bare (1̄11)-oriented monoclinic ZrO₂ surface, ordered monolayer of the thiol C11H25NS (R-SH → RS* + H*, R = 11-aminoundecyl, H* on a surface anion) by rev-vdW-DF2 (remark: not checked against measurements; a small difference, which magnifies errors; at one density or more, protons moved, so the layer isn't quite the equation's product) => reaction energy per added molecule (on going from 2.25 to 4.51 per nm², negative if favourable) -1.7 eV
bare rutile TiO2(110), ordered monolayer of the amine C10H6F17N (R-NH2 → RNH2*, R = 1H,1H,2H,2H-perfluorodecyl) by r²SCAN+rVV10 on rev-vdW-DF2 geometries (remark: not checked against measurements; sensitive to the slab's thickness; a small difference, which magnifies errors) => reaction energy per added molecule (on going from 2.09 to 2.61 per nm², negative if favourable) -2.3 eV, reaction energy per added molecule (on going from 2.61 to 3.49 per nm², negative if favourable) -1.4 eV